Calculated properties

DFT (r2SCAN) gives the copper gallium sulfide Cu3GaS4 in I-42m an interband ε_2 at 0.5 eV of 38, an interband ε_2 at 0.75 eV of 12, an interband ε_2 at 1 eV of 4.8, an interband ε_2 at 1.25 eV of 2.4, an interband ε_2 at 1.5 eV of 1.1 and an interband ε_2 at 2 eV of 0.49.
DFT (r2SCAN) gives ZrNF in P2_1/c a magnitude of C_Q(N) of 0.246 MHz, a highest ν_NQR(N) of 0.237 MHz, a F-site V_zz of -4.28 ×10²¹ V/m² and a η_Q(F) of 1.
DFT (r2SCAN) gives PdPt2Cu intermetallic in P4/mmm a bare conduction-electron plasma energy E_p of 6.89 eV, a minimum unscreened plasma energy over polarizations of 6.11 eV, a lowest plasmon frequency of 21.58 eV, a −ε_1/ε_2 at 633 nm of 0.87, an absorptance averaged over the solar spectrum in the opaque limit of 25 % and a daylight transmission at 10 nm thickness of 21 %.
r2SCAN+rVV10 predicts that Sn(SeO3)2 in R3 has a Sn-site V_zz of -3.81 ×10²¹ V/m² and a η_Q(Sn) of 0.00.
r2SCAN+rVV10 predicts that the potassium magnesium uranium telluride K2MgU2Te6 in C2/m has a N_6d(E_F) of U in states/(eV·U atom) of 0.045, a N_5f(E_F) of U in states/(eV·U atom) of 0.65, a N_5s(E_F) of Te in states/(eV·Te atom) of 0.003 and a N_5p(E_F) of Te in states/(eV·Te atom) of 0.041.
DFT (r2SCAN) predicts that SrPtIn2 intermetallic in Cmcm has a CIELAB lightness L* of 76, a CIELAB red-green coordinate a* of 3, a b* (CIELAB color) of -4 and a CIELAB chroma of 5.
DFT (r2SCAN) gives CaSc3Al8 intermetallic in P3m1 a NN Al–Al separation of 2.63 Å, a minimum Sc–Al interatomic distance of 3.13 Å and a minimum Ca–Al interatomic distance of 3.17 Å.
DFT (r2SCAN) predicts that MgZrPtAu intermetallic in F-43m has an interband ε_2 at 3 eV of 8.2 and an interband ε_2 at 5 eV of 8.9.
DFT (r2SCAN) gives Pb2HgO2BrCl in Cm a calculated SOC-corrected minimum direct gap of 2.73 eV.
hybrid DFT (HSE06) predicts that the nickel tantalum oxide NiTa2O6 in P4_2/mnm has a calculated VBM–CBM gap of 4.42 eV.
DFT (r2SCAN) gives SmZn intermetallic in Pm-3m a reflectance at 450 nm of 53 %, a reflectance at 550 nm of 53 %, a reflectance at 633 nm of 56 % and a reflectance at 650 nm of 56 %.
DFT (r2SCAN) predicts that La2PtZnIn intermetallic in P2_1/m has a C11 of 70.6 GPa, a C12 of 45.9 GPa, a C13 of 44.6 GPa, a C22 of 101 GPa, a C23 of 46.4 GPa and a C33 of 90.4 GPa.